Simulation summary

DFT-HSE06 run on trigonal La2PuS3 (space group P-3m1) finished: computed electronic band gap = 0.00 eV
DFT-HSE06 run on tetragonal Na2BaPbO4 (space group I-42m) finished: computed electronic band gap = 3.08 eV
DFT-HSE06 run on orthorhombic RbGdMnSe3 (space group Cmcm) finished: computed electronic band gap = 2.91 eV
DFT-HSE06 run on triclinic MgCr3Am4O12 (space group P-1) finished: computed electronic band gap = 0.00 eV